Simulation summary

Task: estimate the r2SCAN result for monoclinic AcTiO2N (P21).
Answer: formation enthalpy -2.98 eV per atom